{"compound": "amorphous silicon oxycarbide with 9% C and no H (modelled as Si42C10O64)", "system": "reaction Si-O + HBr → Si-Br + H-O of one molecule with one Si-O bond, at one 1.63 Å bond picked as typical, with the attacked Si bonded to 4 O, and the leaving O to 2 Si at an angle of 134° to the bond", "method": "PBE0-D3(BJ) on r2SCAN+rVV10 geometries", "remark": "the glass is a bond-switching model", "calculated gap of the cell at Γ (before the molecule comes) [eV]": 7.16, "calculated gap of the cell at Γ (with the molecule beside it, before it reacts) [eV]": 6.87}
{"compound": "amorphous HfAl2O5", "system": "reaction Hf-O + HBr → Hf-Br + H-O of one molecule with one Hf-O bond, at one 2.04 Å bond picked for a low transition state and for a low product, with the attacked Hf bonded to 7 O, and the leaving O to 3 Hf at angles of 99° and 111° to the bond", "method": "PBE0-D3(BJ) on r2SCAN+rVV10 geometries", "remark": "a learned potential made the glass; the molecule falls apart with no barrier", "calculated gap of the cell at Γ (in the product) [eV]": 6.17}
{"compound": "H-containing amorphous SiBCN (8 at.% H, simulated as Si₂₈B₂₄N₅₄C₈H₁₀)", "system": "reaction B-N + CH3OH → B-OCH3 + H-N of one molecule with one B-N bond, single site chosen for low TS energy: bond length 1.46 Å, attacked B bound to 2 N and 1 C, leaving N bound to 1 B and 2 Si at 109° and 114° to the reacting bond", "method": "PBE0-D3(BJ) on r2SCAN+rVV10 geometries", "remark": "the glass is a bond-switching model; this glass's gap and easiest reactions may be those of defects", "calculated gap of the cell at Γ (before the molecule comes) [eV]": 4.09, "calculated gap of the cell at Γ (with the molecule beside it, before it reacts) [eV]": 4.54}
{"compound": "amorphous ZrSiO₄ network", "system": "reaction Si-O + NH3 → Si-NH2 + H-O of one molecule with one Si-O bond, at a representative 1.68 Å Si–O bond, with the attacked Si coordinated by 4 O, and the leaving O by 2 Si and 1 Zr at 87° and 123° to that bond", "method": "PBE0-D3(BJ) on r2SCAN+rVV10 geometries", "remark": "a learned potential made the glass; the highest of 3 saddles; a higher saddle may lie on the way", "calculated gap of the cell at Γ (at the transition state) [eV]": 5.45}
{"compound": "amorphous La₂O₃ network", "system": "reaction La-O + H2O → La-OH + H-O of one molecule with one La-O bond, for one 2.45 Å bond chosen for a low-energy transition state, attacked La bonded to 6 O, leaving O bonded to 4 La at 91°, 102° and 152° to that bond", "method": "PBE0-D3(BJ) on r2SCAN+rVV10 geometries", "remark": "a learned potential made the glass; the attacked bond doesn't fully break", "calculated gap of the cell at Γ (at the transition state) [eV]": 5.43, "calculated gap of the cell at Γ (in the product) [eV]": 5.43}
{"compound": "amorphous Si₄₀O₇₀ cell representing SiOₓ at x = 1.75", "system": "reaction Si-Si + NH3 → Si-NH2 + H-Si of one molecule with one Si-Si bond, at a 2.32 Å bond chosen as representative, where the Si under attack is bound to 3 O and 1 Si and the departing Si to 2 O and 2 Si, the latter's back bonds at 106°, 106° and 117° to the bond", "method": "PBE0-D3(BJ) on r2SCAN+rVV10 geometries", "remark": "the glass is a bond-switching model; the search may have missed a lower form", "calculated gap of the cell at Γ (at the transition state) [eV]": 4.25}
{"compound": "amorphous GeS₂ network", "system": "reaction Ge-S + NH3 → Ge-NH2 + H-S of one molecule with one Ge-S bond, single typical site: bond length 2.21 Å, Ge under attack with 4 S neighbors, departing S with 2 Ge neighbors and a bond angle of 99°", "method": "PBE0-D3(BJ) on r2SCAN+rVV10 geometries", "remark": "a learned potential made the glass", "calculated gap of the cell at Γ (before the molecule comes) [eV]": 3.29, "calculated gap of the cell at Γ (with the molecule beside it, before it reacts) [eV]": 3.33, "calculated gap of the cell at Γ (at the transition state) [eV]": 3.29, "calculated gap of the cell at Γ (in the product) [eV]": 3.36}
{"compound": "amorphous GeSe₂ network", "system": "reaction Ge-Se + HCl → Ge-Cl + H-Se of one molecule with one Ge-Se bond, single typical site: bond length 2.38 Å, Ge under attack with 4 Se neighbors, departing Se with 2 Ge neighbors and a bond angle of 80°", "method": "PBE0-D3(BJ) on r2SCAN+rVV10 geometries", "remark": "a learned potential made the glass; the highest of 2 saddles", "calculated gap of the cell at Γ (at the transition state) [eV]": 2.27}
{"compound": "amorphous Al₃O₃N network", "system": "reaction Al-N + NH3 → Al-NH2 + H-N of one molecule with one Al-N bond, attack at Al with 4 O and 1 N nearest neighbors, breaking a typical 2.04 Å bond to N, which has 4 Al neighbors and bond angles of 108°, 117° and 124° with that bond", "method": "PBE0-D3(BJ) on r2SCAN+rVV10 geometries", "remark": "a learned potential made the glass; the molecule splits at another bond first", "calculated gap of the cell at Γ (in the product) [eV]": 5.49}
{"compound": "amorphous Hf₂Si₂O₅N₂ network", "system": "reaction Hf-O + HCl → Hf-Cl + H-O of one molecule with one Hf-O bond, scission of one 1.96 Å bond chosen for its low-energy product, with 6 O around the attacked hafnium and 2 Hf subtending 147° at the leaving oxygen", "method": "PBE0-D3(BJ) on r2SCAN+rVV10 geometries", "remark": "a learned potential made the glass; the molecule splits at another bond first; the attacked bond doesn't fully break", "calculated gap of the cell at Γ (in the product) [eV]": 4.96}
{"compound": "SiO₂ glass with six Si atoms per OH group (represented by Si₃₆O₇₅H₆)", "system": "reaction Si-OH + H2S → Si-SH + H2O of one molecule with one Si-OH bond, at one typical 1.61 Å bond of the attacked SiO4 unit, leaving O attached to 1 H and 1 Si, its other bond at 120° to this one", "method": "PBE0-D3(BJ) on r2SCAN+rVV10 geometries", "remark": "the glass is a bond-switching model", "calculated gap of the cell at Γ (before the molecule comes) [eV]": 8.18, "calculated gap of the cell at Γ (with the molecule beside it, before it reacts) [eV]": 6.60, "calculated gap of the cell at Γ (at the transition state) [eV]": 7.04, "calculated gap of the cell at Γ (in the product) [eV]": 6.62}
{"compound": "amorphous Zn₂SiO₄ network", "system": "reaction Si-O + HCl → Si-Cl + H-O of one molecule with one Si-O bond, at a representative 1.61 Å Si–O bond, with the attacked Si coordinated by 4 O, and the leaving O by 1 Si and 2 Zn at 108° and 143° to that bond", "method": "PBE0-D3(BJ) on r2SCAN+rVV10 geometries", "remark": "a learned potential made the glass", "calculated gap of the cell at Γ (before the molecule comes) [eV]": 4.85}
{"compound": "amorphous As₂Se₃ network", "system": "reaction Se-Se + H2 → Se-H + H-Se of one molecule with one Se-Se bond, reacting bond 2.37 Å long, chosen for a low transition-state energy, attacked atom Se bonded to 1 Se and 1 As, leaving atom Se bonded to 1 Se and 1 As, angle 86° to the bond", "method": "PBE0-D3(BJ) on r2SCAN+rVV10 geometries", "remark": "a learned potential made the glass", "calculated gap of the cell at Γ (before the molecule comes) [eV]": 2.40, "calculated gap of the cell at Γ (with the molecule beside it, before it reacts) [eV]": 2.39, "calculated gap of the cell at Γ (at the transition state) [eV]": 2.42, "calculated gap of the cell at Γ (in the product) [eV]": 2.41}
{"compound": "amorphous InGaZnO₄ network", "system": "reaction Zn-O + CH3OH → Zn-OCH3 + H-O of one molecule with one Zn-O bond, one typical site, d(Zn–O) = 1.99 Å, ∠Zn–O–X = 101°, 105° and 132° to this bond, attacked Zn coordination 5 O, leaving O coordination 3 Zn + 1 Ga", "method": "PBE0-D3(BJ) on r2SCAN+rVV10 geometries", "remark": "a learned potential made the glass", "calculated gap of the cell at Γ (before the molecule comes) [eV]": 3.42, "calculated gap of the cell at Γ (with the molecule beside it, before it reacts) [eV]": 3.39, "calculated gap of the cell at Γ (in the product) [eV]": 3.12}
{"compound": "amorphous La2Si2O7", "system": "reaction La-O + H2S → La-SH + H-O of one molecule with one La-O bond, at one 2.64 Å bond picked for a low transition state and for a low product, with the attacked La bonded to 9 O, and the leaving O to 3 La at angles of 95° and 138° to the bond", "method": "PBE0-D3(BJ) on r2SCAN+rVV10 geometries", "remark": "a learned potential made the glass; the attacked bond doesn't fully break", "calculated gap of the cell at Γ (at the transition state) [eV]": 6.73, "calculated gap of the cell at Γ (in the product) [eV]": 5.94}
{"compound": "amorphous CaMgSi₂O₆ network", "system": "reaction Mg-O + HF → Mg-F + H-O of one molecule with one Mg-O bond, at one 1.92 Å bond picked for a low transition state, with the attacked Mg bonded to 5 O, and the leaving O to 1 Si, 1 Mg and 1 Ca at angles of 119° and 131° to the bond", "method": "PBE0-D3(BJ) on r2SCAN+rVV10 geometries", "remark": "a learned potential made the glass", "calculated gap of the cell at Γ (before the molecule comes) [eV]": 6.59}
{"compound": "amorphous Si₄₀C₄₄H₆₀ (SiC:H, [H] = 42 at.%)", "system": "reaction Si-Si + H2S → Si-SH + H-Si of one molecule with one Si-Si bond, at a 2.47 Å bond chosen as representative, where the Si under attack is bound to 3 C and 1 Si and the departing Si to 3 C and 1 Si, the latter's back bonds at 101°, 110° and 119° to the bond", "method": "PBE0-D3(BJ) on r2SCAN+rVV10 geometries", "remark": "the glass is a bond-switching model", "calculated gap of the cell at Γ (before the molecule comes) [eV]": 4.67, "calculated gap of the cell at Γ (with the molecule beside it, before it reacts) [eV]": 4.54, "calculated gap of the cell at Γ (at the transition state) [eV]": 3.98, "calculated gap of the cell at Γ (in the product) [eV]": 4.77}
{"compound": "a-SiCN:H with 21 at.% H (modeled as Si₄₆N₃₂C₂₆H₂₈)", "system": "reaction Si-H + HCl → Si-Cl + H2 of one molecule with one Si-H bond, for one reaction site picked to give a low-energy transition state, where H bonded to 1 Si is displaced from Si bonded to 1 H and 3 C, breaking a 1.49 Å bond", "method": "r2SCAN+rVV10", "remark": "the glass is a bond-switching model; this glass's gap and easiest reactions may be those of defects", "calculated gap of the cell at Γ (before the molecule comes) [eV]": 3.06, "calculated gap of the cell at Γ (with the molecule beside it, before it reacts) [eV]": 3.06, "calculated gap of the cell at Γ (at the transition state) [eV]": 2.95, "calculated gap of the cell at Γ (in the product) [eV]": 3.05}
{"compound": "amorphous Si₂N₂O network", "system": "reaction Si-O + H2S → Si-SH + H-O of one molecule with one Si-O bond, one bond selected for low TS and product energies, r = 1.63 Å, CN(attacked Si) = 3 O + 1 N, CN(leaving O) = 2 Si, angle at the leaving atom 120°", "method": "PBE0-D3(BJ) on r2SCAN+rVV10 geometries", "remark": "a learned potential made the glass; the attacked bond doesn't fully break", "calculated gap of the cell at Γ (at the transition state) [eV]": 5.97, "calculated gap of the cell at Γ (in the product) [eV]": 5.89}
{"compound": "amorphous La₂Hf₂O₇ network", "system": "reaction Hf-O + H2O → Hf-OH + H-O of one molecule with one Hf-O bond, one typical site, d(Hf–O) = 2.27 Å, ∠Hf–O–X = 90°, 97° and 171° to this bond, attacked Hf coordination 6 O, leaving O coordination 2 Hf + 2 La", "method": "r2SCAN+rVV10", "remark": "a learned potential made the glass", "calculated gap of the cell at Γ (before the molecule comes) [eV]": 4.23}
{"compound": "H₁₂Si₁₀₈ model of a-Si:H with 10% H", "system": "reaction Si-H + HBr → Si-Br + H2 of one molecule with one Si-H bond, scissile Si–H bond of 1.49 Å, picked for low TS energy, attacked Si bound to H at 1.49 Å and Si at 2.37, 2.42, 2.48 Å, leaving H bound to 1 Si", "method": "PBE0-D3(BJ) on r2SCAN+rVV10 geometries", "remark": "a learned potential made the glass; the highest of 3 saddles; a higher saddle may lie on the way; the gap nearly closes, so one determinant may be unreliable", "calculated gap of the cell at Γ (at the transition state) [eV]": 1.23}
{"compound": "amorphous SrTiO₃ network", "system": "reaction Sr-O + NH3 → Sr-NH2 + H-O of one molecule with one Sr-O bond, at one 2.79 Å bond picked as typical, with the attacked Sr bonded to 8 O, and the leaving O to 3 Ti and 2 Sr at angles of 75°, 83°, 88° and 161° to the bond", "method": "PBE0-D3(BJ) on r2SCAN+rVV10 geometries", "remark": "a learned potential made the glass", "calculated gap of the cell at Γ (before the molecule comes) [eV]": 5.65, "calculated gap of the cell at Γ (with the molecule beside it, before it reacts) [eV]": 5.56}
{"compound": "amorphous LaAlO3", "system": "reaction Al-O + HCl → Al-Cl + H-O of one molecule with one Al-O bond, at one 1.79 Å bond picked as typical, with the attacked Al bonded to 4 O, and the leaving O to 2 Al and 1 La at angles of 93° and 126° to the bond", "method": "PBE0-D3(BJ) on r2SCAN+rVV10 geometries", "remark": "a learned potential made the glass; the molecule falls apart with no barrier; the attacked bond doesn't fully break", "calculated gap of the cell at Γ (in the product) [eV]": 5.65}
{"compound": "low-k organosilicate glass (SiCOH) with a 1:1 CH3:Si ratio (Si₂₂C₂₂O₃₃H₆₆ supercell)", "system": "reaction Si-CH3 + HBr → Si-Br + CH4 of one molecule with one Si-CH3 bond, one bond selected for low ETS, r = 1.84 Å, θ(Si–C–X) = 111°/111°/112°, nearest neighbors of attacked Si: 3 O and 1 C, of leaving C: 3 H and 1 Si", "method": "PBE0-D3(BJ) on r2SCAN+rVV10 geometries", "remark": "the glass is a bond-switching model", "calculated gap of the cell at Γ (before the molecule comes) [eV]": 7.60, "calculated gap of the cell at Γ (with the molecule beside it, before it reacts) [eV]": 7.72, "calculated gap of the cell at Γ (at the transition state) [eV]": 5.79, "calculated gap of the cell at Γ (in the product) [eV]": 7.64}
{"compound": "borosilicate glass with four B to 15 Si (modelled as Si30B8O72)", "system": "reaction B-O + H2 → B-H + H-O of one molecule with one B-O bond, at one 1.36 Å bond picked as typical, with the attacked B bonded to 3 O, and the leaving O to 1 B and 1 Si at an angle of 149° to the bond", "method": "PBE0-D3(BJ) on r2SCAN+rVV10 geometries", "remark": "the glass is a bond-switching model", "calculated gap of the cell at Γ (before the molecule comes) [eV]": 8.25, "calculated gap of the cell at Γ (with the molecule beside it, before it reacts) [eV]": 8.32, "calculated gap of the cell at Γ (at the transition state) [eV]": 8.04, "calculated gap of the cell at Γ (in the product) [eV]": 8.00}
{"compound": "silicon-rich a-SiN:H ([H] = 13 at.%, cell composition Si₅₂N₅₆H₁₆)", "system": "reaction Si-H + HBr → Si-Br + H2 of one molecule with one Si-H bond, one 1.48 Å bond chosen as representative, whose attacked Si has 1 H, 2 N and 1 Si neighbours and whose leaving H has 1 Si", "method": "PBE0-D3(BJ) on r2SCAN+rVV10 geometries", "remark": "the glass is a bond-switching model", "calculated gap of the cell at Γ (before the molecule comes) [eV]": 4.09, "calculated gap of the cell at Γ (in the product) [eV]": 4.09}
{"compound": "amorphous Ta₃N₅ network", "system": "reaction Ta-N + HBr → Ta-Br + H-N of one molecule with one Ta-N bond, a single typical 2.18 Å bond between the attacked Ta (bound to 6 N) and the leaving N (bound to 3 Ta, angles to the bond 92° and 95°)", "method": "PBE0-D3(BJ) on r2SCAN+rVV10 geometries", "remark": "a learned potential made the glass", "calculated gap of the cell at Γ (before the molecule comes) [eV]": 3.05}
{"compound": "amorphous Sc2O3", "system": "reaction Sc-O + HF → Sc-F + H-O of one molecule with one Sc-O bond, at one 2.18 Å bond picked for a low transition state, with the attacked Sc bonded to 7 O, and the leaving O to 4 Sc at angles of 98°, 104° and 143° to the bond", "method": "r2SCAN+rVV10", "remark": "a learned potential made the glass", "calculated gap of the cell at Γ (before the molecule comes) [eV]": 3.95}
{"compound": "amorphous Na₂Si₂O₅ network", "system": "reaction Si-O + HF → Si-F + H-O of one molecule with one Si-O bond, single typical site: bond length 1.61 Å, Si under attack with 4 O neighbors, departing O with 2 Si neighbors and a bond angle of 162°", "method": "PBE0-D3(BJ) on r2SCAN+rVV10 geometries", "remark": "a learned potential made the glass", "calculated gap of the cell at Γ (before the molecule comes) [eV]": 6.20, "calculated gap of the cell at Γ (with the molecule beside it, before it reacts) [eV]": 6.22, "calculated gap of the cell at Γ (in the product) [eV]": 6.25}
{"compound": "borophosphosilicate glass (BPSG) with 3 B and 2 P atoms per 14 Si atoms (Si₂₈B₆P₄O₇₅ cell)", "system": "reaction B-O + CH3OH → B-OCH3 + H-O of one molecule with one B-O bond, at one 1.35 Å bond selected for low product energy, attacked B coordinated by 3 O, leaving O by 1 B and 1 Si, B–O–Si angle 155°", "method": "PBE0-D3(BJ) on r2SCAN+rVV10 geometries", "remark": "the glass is a bond-switching model", "calculated gap of the cell at Γ (before the molecule comes) [eV]": 7.81, "calculated gap of the cell at Γ (with the molecule beside it, before it reacts) [eV]": 7.84, "calculated gap of the cell at Γ (in the product) [eV]": 7.75}
{"compound": "amorphous WO₃ network", "system": "reaction W-O + NH3 → W-NH2 + H-O of one molecule with one W-O bond, scission of one 1.83 Å bond chosen for its low-energy product, with 6 O around the attacked tungsten and 2 W subtending 112° at the leaving oxygen", "method": "r2SCAN+rVV10", "remark": "a learned potential made the glass; its cells are open ones, with large voids", "calculated gap of the cell at Γ (before the molecule comes) [eV]": 2.59, "calculated gap of the cell at Γ (with the molecule beside it, before it reacts) [eV]": 2.70}
{"compound": "amorphous AlN network", "system": "reaction Al-N + CH3OH → Al-OCH3 + H-N of one molecule with one Al-N bond, a single typical 1.87 Å bond between the attacked Al (bound to 4 N) and the leaving N (bound to 3 Al, angles to the bond 110° and 114°)", "method": "PBE0-D3(BJ) on r2SCAN+rVV10 geometries", "remark": "a learned potential made the glass", "calculated gap of the cell at Γ (before the molecule comes) [eV]": 4.45}